Relaxed structures from a DFT study of a Ga vacancy near the interface of SiO2 on GaN(1-100)

They can include metastable forms and reference structures, such as a clean host or a free molecule. Learned potentials proposed many of the starting structures, and made any amorphous part.

A periodic cell (Ga159H8N160O140Si70, charge -2, net moment 1 μB), relaxed in HSE06:
537
Lattice="12.7344 10.3688 0 -12.7344 10.3688 0 -0.7418 0.9081 25.2844" pbc="T T T"
N -1.812 15.348 0.42
N -1.846 4.643 0.472
N 1.425 10.092 0.487
Ga -1.83 2.696 0.646
N 4.571 4.839 0.637
Ga 1.34 8.096 0.599
N -2 9.741 0.648
N 10.857 9.895 0.647
N -11.252 10.036 0.607
Ga 1.484 13.247 0.601
N 4.592 15.21 0.633
Ga -1.81 18.279 0.636
Ga 1.4 18.418 0.619
Ga 1.413 2.782 0.695
N -5.021 4.581 0.712
N 1.393 4.733 0.677
Ga -1.807 7.852 0.719
Ga -4.965 8.017 0.693
Ga 7.731 8.005 0.713
N -5.006 14.992 0.71
N 1.424 15.172 0.651
Ga -8.16 8.072 0.809
Ga 4.531 8.056 0.796
N -8.091 10.021 0.827
N 4.581 10.017 0.809
Ga -0.415 10.899 0.785
Ga -8.117 13.247 0.813
Ga 4.614 13.246 0.804
N -5.028 9.968 0.867
N 7.68 9.984 0.919
Ga 7.737 13.036 0.955
Ga -4.914 13.071 0.985
Ga -0.281 15.79 1.441
Ga -0.208 0.217 1.501
Ga -0.243 5.412 1.494
Ga -3.331 15.703 1.518
N -0.209 2.166 1.592
Ga -3.402 5.32 1.577
Ga 6.189 5.417 1.649
Ga 2.962 5.492 1.587
N -0.17 7.352 1.625
Ga 2.982 15.865 1.597
N -3.41 17.706 1.639
N -0.168 17.777 1.584
Ga -6.552 5.425 1.659
N -3.41 7.249 1.666
N -6.555 7.366 1.681
N 2.889 7.441 1.654
N 6.135 7.368 1.691
Ga -3.387 10.589 1.744
Ga 9.343 10.551 1.731
Ga -9.726 10.654 1.693
Ga 2.909 10.669 1.658
N 0.017 12.538 1.657
N -9.746 12.6 1.691
N 2.998 12.623 1.673
N 2.944 17.803 1.674
Ga 6.114 10.622 1.831
Ga -6.548 10.659 1.82
N -3.388 12.446 1.818
N 9.397 12.497 1.756
N -6.619 12.59 1.839
N 6.114 12.562 1.841
Ga -0.217 2.809 3.426
N -3.389 4.744 3.449
N -0.226 4.766 3.369
N 2.969 4.814 3.433
Ga -0.205 8.062 3.439
Ga -0.24 13.19 3.449
N -3.386 15.143 3.427
N -0.226 15.155 3.35
N 2.976 15.185 3.434
Ga -0.202 18.372 3.415
N -0.203 20.34 3.388
Ga -3.366 2.799 3.542
Ga 2.974 2.857 3.503
Ga -9.786 8.026 3.502
Ga -6.562 8.005 3.517
Ga -3.381 7.956 3.486
Ga 2.923 8.036 3.488
Ga 6.149 7.991 3.522
Ga 9.346 7.961 3.461
N 9.348 9.924 3.542
N -9.76 9.983 3.503
N -0.219 9.962 3.465
N 2.945 9.995 3.476
Ga -3.362 13.169 3.507
Ga 2.956 13.224 3.496
N -6.582 15.173 3.501
N 6.155 15.162 3.5
N -3.391 9.89 3.556
N 6.133 9.945 3.61
N -6.574 9.952 3.6
Ga -6.571 13.217 3.609
Ga 6.144 13.212 3.61
Ga 1.353 5.434 4.34
Ga -1.793 15.777 4.335
Ga 1.346 15.792 4.329
N -1.769 2.168 4.425
N 1.366 2.201 4.389
Ga -4.966 5.412 4.4
Ga -1.784 5.411 4.354
Ga 4.547 5.445 4.393
N -4.98 7.35 4.437
N -1.777 7.344 4.405
N -8.185 7.388 4.424
N 1.361 7.373 4.423
N 4.525 7.392 4.423
N 7.754 7.365 4.427
Ga -11.374 10.615 4.369
Ga -8.179 10.62 4.448
Ga -1.759 10.576 4.37
Ga 1.31 10.611 4.357
Ga 4.514 10.613 4.441
Ga 7.758 10.584 4.449
Ga 10.964 10.581 4.383
N -1.774 12.547 4.438
N 1.365 12.582 4.396
Ga -4.956 15.781 4.381
Ga 4.549 15.811 4.398
N -1.775 17.735 4.391
N 1.361 17.748 4.412
Ga -4.95 10.604 4.452
N 7.765 12.544 4.461
N -8.197 12.573 4.466
N -4.975 12.558 4.497
N 4.53 12.571 4.458
Ga -1.791 2.823 6.241
Ga 1.366 2.834 6.218
N -4.974 4.777 6.245
N -1.795 4.775 6.215
N 1.365 4.788 6.2
N 4.556 4.798 6.243
Ga -1.781 8.014 6.229
Ga 1.369 8.027 6.244
N -11.363 9.97 6.217
N 1.379 9.978 6.237
N 10.952 9.956 6.232
Ga -1.798 13.194 6.241
Ga 1.362 13.201 6.221
N -4.975 15.16 6.244
N -1.797 15.156 6.209
N 1.366 15.162 6.196
N 4.559 15.164 6.241
Ga -1.779 18.368 6.225
Ga 1.372 18.382 6.242
Ga -8.184 8.018 6.26
Ga -4.976 8.011 6.259
Ga 4.537 8.018 6.259
Ga 7.754 8.003 6.253
N -8.185 9.968 6.273
N -4.982 9.959 6.29
N -1.8 9.962 6.256
N 4.539 9.97 6.27
N 7.754 9.957 6.28
Ga -8.179 13.212 6.273
Ga -4.972 13.203 6.287
Ga 4.547 13.208 6.269
Ga 7.763 13.193 6.275
Ga -0.215 5.429 7.144
Ga 2.95 5.435 7.135
Ga -6.571 15.797 7.147
Ga -0.217 15.791 7.142
Ga 2.949 15.8 7.132
Ga 6.163 15.795 7.149
N -0.211 2.186 7.161
Ga -3.376 5.419 7.152
N -6.589 7.375 7.174
N -3.371 7.368 7.165
N -0.199 7.378 7.209
N 2.951 7.385 7.21
N 6.141 7.38 7.17
Ga -9.782 10.608 7.155
Ga -6.583 10.61 7.161
Ga -3.376 10.604 7.163
Ga -0.21 10.6 7.151
Ga 2.945 10.61 7.164
Ga 6.143 10.603 7.153
Ga 9.361 10.597 7.152
N -9.783 12.564 7.153
N -6.581 12.567 7.186
N -3.381 12.563 7.204
N -0.214 12.561 7.169
N 2.952 12.567 7.158
N 6.157 12.561 7.168
N 9.356 12.554 7.187
Ga -3.377 15.786 7.15
N -3.37 17.741 7.159
N -0.197 17.745 7.205
N 2.955 17.754 7.202
Ga -0.204 20.968 7.153
Ga -0.22 2.835 8.977
N -3.38 4.781 9.001
N -0.218 4.791 8.996
N 2.954 4.795 8.977
Ga -6.592 8.017 9.003
Ga -3.365 8.017 8.984
Ga 6.14 8.015 9
N -9.777 9.969 8.991
N -6.592 9.966 8.992
N -3.387 9.972 9.007
N -0.205 9.966 9
N 2.958 9.971 9.002
N 6.143 9.966 8.984
N 9.354 9.969 8.991
Ga -9.772 13.206 8.966
Ga -6.571 13.211 8.999
Ga -3.39 13.202 9.028
Ga -0.224 13.201 8.983
Ga 2.958 13.205 8.97
Ga 6.163 13.207 8.989
Ga 9.344 13.2 9.016
N -6.566 15.165 8.999
N -3.381 15.154 9.006
N -0.221 15.161 8.996
N 2.954 15.164 8.973
N 6.168 15.16 8.994
Ga -3.364 18.381 8.981
Ga -0.18 18.381 9.049
N -0.203 20.331 8.992
Ga -0.182 8.018 9.05
Ga 2.955 8.026 9.054
Ga 2.957 18.392 9.05
N -1.799 2.198 9.939
N 1.372 2.177 9.861
Ga -4.967 5.406 9.927
Ga -1.803 5.413 9.945
Ga 4.557 5.441 9.874
Ga 1.37 5.456 9.907
N -4.972 7.358 9.863
N 7.764 7.36 9.861
Ga -11.354 10.58 9.93
Ga -8.185 10.594 9.906
Ga -5 10.625 9.877
Ga -1.789 10.607 9.909
Ga 1.377 10.58 9.935
Ga 4.551 10.593 9.906
Ga 7.737 10.622 9.866
Ga 10.947 10.607 9.902
N 1.369 12.547 9.872
N -8.171 12.555 9.877
N 4.566 12.554 9.871
N 7.74 12.578 9.949
Ga -4.966 15.775 9.934
Ga 1.369 15.82 9.905
Ga 4.557 15.809 9.869
N -8.186 7.39 9.982
N -1.782 7.366 9.954
N 4.549 7.391 9.984
N -4.996 12.582 9.964
N -1.799 12.569 9.955
Ga -1.804 15.779 9.95
N -1.781 17.735 9.951
N 1.4 7.4 10.084
N 1.401 17.766 10.079
Ga 1.383 2.873 11.632
Ga -4.964 8.036 11.642
Ga 7.774 8.037 11.639
Ga 1.374 13.236 11.645
N 1.362 4.835 11.722
N 4.563 4.805 11.682
N -8.203 9.958 11.73
N -5.016 9.979 11.679
N -1.786 9.953 11.731
N 4.534 9.961 11.731
N 7.722 9.981 11.669
N 10.95 9.954 11.722
Ga -8.178 13.216 11.668
Ga 4.553 13.214 11.664
N 1.36 15.199 11.719
N 4.561 15.171 11.674
Ga -1.789 2.847 11.769
N -4.949 4.776 11.79
N -1.827 4.795 11.802
Ga -8.161 8.023 11.84
Ga -1.777 8.005 11.771
Ga 4.577 8.026 11.84
N -11.346 9.93 11.756
N 1.384 9.932 11.765
Ga -5.018 13.203 11.818
Ga -1.792 13.215 11.786
Ga 7.716 13.202 11.804
N -4.945 15.147 11.804
N -1.828 15.165 11.811
Ga -1.777 18.374 11.766
Ga 1.408 8.012 12.009
Ga 1.41 18.379 12.004
N -9.782 12.598 12.521
N 2.951 12.596 12.523
N -0.156 2.145 12.601
N -6.486 7.333 12.608
N 6.253 7.336 12.609
N -3.416 7.421 12.647
Ga -3.411 10.579 12.591
Ga 9.327 10.584 12.582
N -3.396 12.514 12.65
N -0.164 12.514 12.636
N 9.341 12.517 12.633
Ga 6.147 15.746 12.641
Ga 2.984 15.775 12.645
N -3.413 17.795 12.646
Ga 2.986 5.413 12.654
Ga -6.603 10.544 12.667
Ga -0.203 10.543 12.697
Ga 6.137 10.547 12.66
Ga -9.774 10.615 12.714
Ga 2.961 10.614 12.716
N -6.642 12.508 12.732
N 6.095 12.511 12.722
Ga -6.586 15.747 12.651
Ga -0.213 15.736 12.748
Ga -0.199 20.912 12.684
Ga -3.395 5.44 12.796
Ga -0.215 5.364 12.75
Ga -3.391 15.813 12.814
N -0.243 7.32 12.912
N -0.242 17.69 12.902
N 3.106 7.371 13.104
N 3.101 17.729 13.102
H -3.37 12.781 13.633
H 9.367 12.789 13.615
O 2.897 14.814 14.149
Si 0.044 2.749 14.232
O -0.202 4.324 14.249
O 2.883 4.448 14.155
Si 6.378 7.97 14.249
Si -3.52 8.177 14.25
O -6.643 9.531 14.189
O 6.103 9.54 14.184
O -3.574 9.769 14.188
O 9.163 9.779 14.181
H -9.851 10.288 14.198
H 2.883 10.288 14.2
Si -9.837 13.233 14.159
Si 2.903 13.231 14.162
O -6.748 14.776 14.181
O 5.987 14.781 14.172
Si -3.515 18.556 14.247
Si -6.365 7.962 14.252
O -0.235 9.61 14.272
Si 0.049 13.137 14.261
Si -6.977 13.208 14.332
Si 5.762 13.212 14.322
O -0.175 14.716 14.255
O -0.215 19.977 14.258
Si -0.59 8.073 14.514
Si -0.583 18.444 14.504
O -3.3 5.035 14.574
O -3.269 15.432 14.6
O 1.513 2.303 14.781
O -8.462 12.726 14.821
O 1.52 12.679 14.796
O 4.282 12.723 14.817
O -7.525 7.072 14.942
O 5.218 7.084 14.942
Si 3.642 7.489 14.877
O -4.908 7.601 14.887
O 7.834 7.61 14.886
O -2.135 7.75 14.935
Si 3.63 17.832 14.876
O -2.127 18.135 14.931
O -1.057 1.876 15.025
O -1.054 12.32 15.106
O 6.679 12.548 15.437
O -6.071 12.534 15.452
O -9.061 8.896 15.671
O 3.7 8.922 15.676
O 2.855 6.459 15.835
O 0.152 7.385 15.764
O 2.85 16.799 15.838
O 0.156 17.751 15.752
Si -3.379 4.685 16.137
Si -3.382 15.113 16.17
O -2.414 3.449 16.502
O -4.851 4.173 16.534
O -4.845 14.534 16.502
Si -1.391 2.241 16.555
Si -1.359 12.711 16.639
O -2.354 13.948 16.61
Si -5.467 13.103 16.833
Si 7.249 13.106 16.836
O -3.017 5.802 17.237
O -4.467 11.904 17.158
O 8.207 11.878 17.181
O -0.022 2.71 17.253
Si -8.846 9.143 17.274
Si 3.908 9.171 17.281
O 0.018 13.146 17.346
O -3.147 16.269 17.27
Si 0.104 7.587 17.383
O 10.74 11.348 17.352
O -1.951 11.446 17.443
Si 0.087 17.953 17.37
Si 2.8 6.423 17.465
Si 2.773 16.766 17.468
O 0.411 9.161 17.584
O -9.944 10.277 17.635
O 2.8 10.297 17.641
O 0.397 19.526 17.574
O 1.259 6.587 17.924
O 1.235 16.952 17.921
O -9.108 7.687 17.951
O 3.644 7.715 17.951
O -7.458 9.615 17.98
O 5.292 9.637 18.002
O 3.448 5.112 18.141
O -6.436 13.351 18.08
O 6.255 13.368 18.063
O -1.239 7.292 18.208
Si -3.371 11.467 18.217
Si 9.356 11.459 18.188
O 3.372 15.437 18.155
O -1.257 17.656 18.186
Si -11.295 9.98 18.474
Si 1.455 9.982 18.486
Si -2.599 6.519 18.613
Si -2.622 16.923 18.648
O -3.712 10.014 18.739
Si 0.447 2.506 18.782
O 9.003 10.058 18.82
Si 0.413 12.865 18.887
O 1.694 3.441 19.012
O -3.836 7.479 19.006
O -11.918 11.334 19.036
O 0.826 11.325 19.072
O 1.613 13.833 19.231
O -3.782 17.918 19.157
Si 3.116 4.051 19.331
O 9.486 12.644 19.28
O -3.333 12.579 19.389
O -8.548 13.232 19.44
O 4.127 13.171 19.389
Si 3.084 14.392 19.371
Si -6.969 12.944 19.541
Si 5.716 12.95 19.518
Si -7.107 9.848 19.574
Si 5.635 9.871 19.599
Si -4.187 8.86 19.745
O 1.87 8.992 19.664
O 1.844 19.376 19.67
O -0.72 2.965 19.776
O -6.693 11.386 19.806
O 6.053 11.413 19.817
Si 8.554 8.931 19.864
O -0.804 13.227 19.856
O -2.298 15.988 19.947
O -2.305 5.634 19.959
O -5.794 8.973 19.989
O 6.937 9.004 20.057
Si -2.085 2.394 20.404
O -8.42 9.569 20.5
O 4.316 9.605 20.514
Si -2.183 12.748 20.526
O 6.365 13.81 20.732
O 3.046 4.733 20.781
Si -9.813 8.782 20.832
Si 2.939 8.79 20.84
O -6.279 13.762 20.756
O 3.172 15.063 20.822
O 3.382 7.264 20.929
O 10.94 11.26 20.87
O 3.333 17.613 20.9
O -3.273 8.977 21.081
O -1.958 11.274 21.109
O -4.57 15.732 21.135
O -4.553 5.3 21.174
O 5.457 5.747 21.215
O 9.424 9.141 21.224
O 5.51 16.223 21.227
Si -2.952 5.063 21.345
Si -2.97 15.502 21.362
O -2.611 3.481 21.465
Si 3.87 5.881 21.536
O -2.669 13.909 21.527
Si 3.913 16.281 21.535
Si -6.017 15.148 21.554
Si 6.696 15.162 21.553
O -0.64 8.982 21.704
Si -2.05 9.801 21.77
O -0.673 19.371 21.791
Si -2.006 20.311 21.79
O -10.671 9.145 22.135
O 2.067 9.16 22.129
O -2.369 5.706 22.74
O -2.397 16.226 22.709
Si 0.581 9.318 22.759
Si 0.591 19.659 22.802
O 0.312 10.913 23.035
O 3.467 5.787 23.107
O -12.392 10.875 23.122
O 3.517 16.189 23.108
O 10.552 10.572 23.249
O -5.98 15.049 23.165
O 6.687 15.04 23.171
O -2.363 10.044 23.313
O -10.085 11.244 23.85
O -4.477 11.259 23.767
O 2.66 11.271 23.764
O 8.213 11.022 23.853
O -7.285 11.095 23.872
O 5.433 11.071 23.892
O -4.473 17.017 23.936
O -4.434 6.547 23.963
O -7.072 6.819 24.147
O 5.628 6.776 24.117
O 0.538 8.488 24.134
Si -2.853 16.949 24.131
Si -2.835 6.38 24.157
Si 1.129 11.694 24.17
O -2.375 18.48 24.239
O 0.573 18.798 24.16
Si -5.822 5.83 24.273
Si -2.918 11.215 24.253
Si 9.738 11.427 24.303
Si -11.613 11.653 24.273
O 0.923 13.274 24.306
Si -5.804 16.22 24.267
O -2.687 2.627 24.391
O 0.797 2.843 24.373
Si 4.044 6.605 24.373
O -1.925 12.456 24.414
Si 4.069 17.001 24.383
O -2.219 7.793 24.471
O -9.223 8.11 24.526
O 3.487 8.086 24.515
H -5.584 8.71 24.463
H 6.973 8.736 24.48
Si -5.855 11.592 24.543
Si -8.684 11.678 24.5
Si 4.03 11.671 24.489
O -8.708 13.27 24.541
O 4.091 13.264 24.546
Si 6.86 11.523 24.563
O 6.961 13.098 24.668
O -5.904 13.153 24.702
H 0.672 5.979 24.998
H 0.699 16.457 24.986
